First-principles data

the reaction Ru(C2H5)Cp(CO)2* → Ru(C2H5)Cp(CO)* + CO* on Ru(0001) precovered with 5.0 C2H5 per nm², 1.59 nm² cell | harmonic transition-state theory on rev-vdW-DF2 (remark: this method missed its lab check on clean surfaces' barriers; the layer rearranges into a higher form than its reference, and a lower one may exist; the search may have missed a lower arrangement of the layer; may be too fast, as any rise to the separated fragments isn't counted) | log10 k_fwd (s⁻¹) at 200 °C: 6.6 | log10 k_fwd (s⁻¹) at 300 °C: 7.8 | log10 k_fwd (s⁻¹) at 400 °C: 8.6 | common logarithm of the reaction probability per surface collision from the gas phase at 300 °C, layer blocking not included: -3.7
BH₃* → BH₂* + H* on acac-precovered Rh(111) (1.3 acac/nm²), 1.57 nm² cell, acac: acetylacetonate | harmonic transition-state theory on RPBE//rev-vdW-DF2 | log10 k_fwd (s⁻¹) at 200 °C: 13.0 | log10 k_fwd (s⁻¹) at 300 °C: 13.1 | log10 k_fwd (s⁻¹) at 400 °C: 13.1
elementary step CH₂CCHC(CH₂)O* + * → CH₂CCHCCH₂* + O* on Mo(111) | harmonic transition-state theory on rev-vdW-DF2 (remark: this method missed its lab check on barriers) | log10 k_fwd (s⁻¹) at 200 °C: 4.3 | log10 k_fwd (s⁻¹) at 300 °C: 5.9 | log10 k_fwd (s⁻¹) at 400 °C: 7.0 | base-10 logarithm of the per-site reverse rate constant in s⁻¹ at 300 °C and unit coverages: 0.2
CH₃C(C)C(a) → CH₃CC(a) + C(a) on the iridium (111) surface | harmonic transition-state theory on optB88-vdW//rev-vdW-DF2 (remark: the same calculation in rev-vdW-DF2 missed its lab check on barriers) | log10 k_fwd (s⁻¹) at 200 °C: 2.5 | log10 k_fwd (s⁻¹) at 300 °C: 4.4 | log10 k_fwd (s⁻¹) at 400 °C: 5.9 | base-10 logarithm of the per-site reverse rate constant in s⁻¹ at 300 °C and unit coverages: 4.3